First-principles data

formula, symmetry, method, remark, result
orthorhombic Ba(NH3)(BH4)2, "Pnma, No. 62", r2SCAN, -, electron band mass 2.10 m_e
orthorhombic BaMgMnTe3, "Cmcm, No. 63", r²SCAN+rVV10, -, magnitude of the Mn spin magnetic moment with spin-orbit coupling 4.24 μ_B
tetragonal HoCuSb2, "P4/nmm, No. 129", r2SCAN, -, Ho 5d partial density of states at the Fermi level per eV per Ho atom 0.24; Cu 3d partial density of states at the Fermi level per eV per Cu atom 0.095; Sb 5s partial density of states at the Fermi level per eV per Sb atom 0.029; Sb 5p partial density of states at the Fermi level per eV per Sb atom 0.36
tetragonal Sc2ZrAg, "P4/mmm, No. 123", r2SCAN, -, unscreened Drude plasma energy 3.92 eV; smallest eigenvalue of the unscreened plasma frequency tensor 3.35 eV; lowest plasmon energy 13.21 eV; plasmonic quality factor −ε1/ε2 at 633 nm 0.31; solar absorptance αs (opaque) 39 %; visible light transmission (VLT) through a 10 nm film 28 %
Ba8Sn2Bi, C2/m, r2SCAN, "metallic, and in good metals electrons carry most of the heat", K/G 1.77; longitudinal sound velocity 2.46 km/s; shear sound velocity 1.40 km/s; mean sound velocity vm 1.56 km/s; Debye temperature 127 K; minimal lattice thermal conductivity (k_min) 0.22 W/(m K)
NaY(IO3)4, Cc, r²SCAN+rVV10, -, mean Bader atomic volume of sodium 8.5 Å³; mean Bader atomic volume of yttrium 12.2 Å³; mean Bader atomic volume of iodine 16.1 Å³; mean Bader atomic volume of oxygen 15.1 Å³
cubic ScHfIrZn, "F-43m, No. 216", r2SCAN, -, Sc 3d electron count per atom (filled states) 2.0; centre of gravity of the occupied Sc 3d states with respect to the Fermi energy -2.58 eV; Hf 5d electron count per atom (filled states) 3.3; centre of gravity of the occupied Hf 5d states with respect to the Fermi energy -2.67 eV; Ir 5d electron count per atom (filled states) 8.0; centre of gravity of the occupied Ir 5d states with respect to the Fermi energy -3.30 eV
La2AgC2, C2/c, r2SCAN, -, principal EFG component Vzz at the C site -4.41 ×10²¹ V/m²; η of the EFG at C 0.03